r2SCAN predicts that CaLa2Pd9 in R-3m has an abs(CQ) for La of 11.4 MHz and a La NQR frequency ν_NQR (highest line) of 2.44 MHz.

r2SCAN gives TiTaFeRu in P4mm an abs(CQ) for Ta of 241 MHz, a Ta NQR frequency ν_NQR (highest line) of 51.7 MHz, a principal component of the electric field gradient at the iron site of 1.10 ×10²¹ V/m², a (Vxx − Vyy)/Vzz at the Fe site of 0.00, a principal component of the electric field gradient at the ruthenium site of 0.67 ×10²¹ V/m² and a (Vxx − Vyy)/Vzz at the Ru site of 0.00.

r2SCAN predicts that CuZn6Al2 in C2/m has an abs(CQ) for Al of 5.20 MHz and an Al NQR frequency ν_NQR (highest line) of 1.42 MHz.

r2SCAN predicts that Pd6CuGa in P4/mmm has an abs(CQ) for Ga of 0.596 MHz and a Ga NQR frequency ν_NQR (highest line) of 0.298 MHz.

r2SCAN predicts that HfS in I4_1md has an abs(CQ) for S of 3.11 MHz and a S NQR frequency ν_NQR (highest line) of 1.65 MHz.

r2SCAN+rVV10 predicts that BaCaNiZn in R3m has an abs(CQ) for Ca of 0.312 MHz, a Ca NQR frequency ν_NQR (highest line) of 0.067 MHz, a principal component of the electric field gradient at the nickel site of 2.94 ×10²¹ V/m², a (Vxx − Vyy)/Vzz at the Ni site of 0.00, an abs(CQ) for Ni of 11.5 MHz and a Ni NQR frequency ν_NQR (highest line) of 5.75 MHz.

r2SCAN gives CsLu2CuS4 in Cmcm an abs(CQ) for Lu of 292 MHz, a Lu NQR frequency ν_NQR (highest line) of 61.1 MHz, a principal component of the electric field gradient at the copper site of -3.40 ×10²¹ V/m², a (Vxx − Vyy)/Vzz at the Cu site of 0.45, an abs(CQ) for Cu of 18.1 MHz and a Cu NQR frequency ν_NQR (highest line) of 9.33 MHz.

r2SCAN gives Pd6In2Sb in P-62m an abs(CQ) for Sb of 147 MHz and a Sb NQR frequency ν_NQR (highest line) of 44.2 MHz.

r2SCAN+rVV10 gives Na2MgPo2 in Ibam an abs(CQ) for Mg of 1.86 MHz, a Mg NQR frequency ν_NQR (highest line) of 0.542 MHz, a principal component of the electric field gradient at the polonium site of 22.8 ×10²¹ V/m² and a (Vxx − Vyy)/Vzz at the Po site of 0.99.

r2SCAN gives CoNb2S4 in Pnnm an abs(CQ) for Nb of 26.0 MHz and a Nb NQR frequency ν_NQR (highest line) of 4.33 MHz.

r2SCAN+rVV10 predicts that C12H32Cl2CuN4O8 in P-1 has an abs(CQ) for Cl of 0.424 MHz and a Cl NQR frequency ν_NQR (highest line) of 0.231 MHz.

r2SCAN gives NbRuSi in Pnma an abs(CQ) for Ru of 16.5 MHz, a Ru NQR frequency ν_NQR (highest line) of 4.96 MHz, a principal component of the electric field gradient at the silicon site of 1.14 ×10²¹ V/m² and a (Vxx − Vyy)/Vzz at the Si site of 0.02.

r2SCAN+rVV10 predicts that C4H4N2OS in P2_1/c has an abs(CQ) for S of 31.3 MHz and a S NQR frequency ν_NQR (highest line) of 17.6 MHz.

r2SCAN+U predicts that CoMnWO6 in P-31c has an abs(CQ) for O of 3.51 MHz and an O NQR frequency ν_NQR (highest line) of 0.960 MHz.

r2SCAN gives CaMgPt2Ga2 in P-3m1 an abs(CQ) for Mg of 3.56 MHz, a Mg NQR frequency ν_NQR (highest line) of 1.07 MHz, a principal component of the electric field gradient at the gallium site of 9.82 ×10²¹ V/m², a (Vxx − Vyy)/Vzz at the Ga site of 0.00, an abs(CQ) for Ga of 40.6 MHz and a Ga NQR frequency ν_NQR (highest line) of 20.3 MHz.

r2SCAN gives SrHgBe2F8 in C2/m an abs(CQ) for Be of 0.166 MHz and a Be NQR frequency ν_NQR (highest line) of 0.092 MHz.